First-principles data

Within r2SCAN, orthorhombic MoPdPt in Pmmn is found to have an EFG asymmetry parameter η at the Mo site of 0.01. Within r2SCAN, tetragonal Sc2Ir5AlB2 in P4/mbm is found to have an EFG asymmetry parameter η at the B site of 0.57. KLiIrBr6 in P-31c was studied in r²SCAN+rVV10, where its EFG asymmetry parameter η at the Ir site equals 0.08, its Ir NQCC (absolute value) equals 519 MHz and its Ir NQR frequency ν_NQR (highest line) equals 260 MHz. Within r2SCAN, orthorhombic Pt3SnBi2 in Cmcm is found to have an EFG asymmetry parameter η at the Bi site of 0.62. Within r2SCAN, orthorhombic WCoRuIr in Pmmm is found to have an EFG asymmetry parameter η at the W site of 0.68, a Co-site V_zz of -0.94 ×10²¹ V/m², an EFG asymmetry parameter η at the Co site of 0.18, a Co NQCC (absolute value) of 9.52 MHz and a Co NQR frequency ν_NQR (highest line) of 2.03 MHz. IrZnB in P21/m was studied in r2SCAN, where its EFG asymmetry parameter η at the B site equals 0.00. Within r2SCAN, orthorhombic ScPtAlSi in Cmc2_1 is found to have an EFG asymmetry parameter η at the Si site of 0.32. monoclinic Ca2Au7Ge2 in C2/m was studied in r2SCAN, where its EFG asymmetry parameter η at the Ge site equals 0.38.